compound, system, theory, remark, segregation energy from a substitutional site in bulk WSi2 (negative if bound) [eV]
S substituting for W at the (211) twin boundary in C11b WSi2, "most open W substitutional site, solute coverage 1/0.85 nm⁻²", r²SCAN, not checked against measurements, -1.75